{"formula": "low-density amorphous InGaZnO4 (5.53 g/cm³)", "case": "O atom (bonded to 3 In and 1 Zn at 2.08 to 2.18 Å), pristine structure from quench run 5", "xc": "LAK on r2SCAN geometries", "remark": "such values missed their lab check; a learned potential made the glass", "¹⁷O quadrupolar coupling constant C_Q [MHz]": 1.27}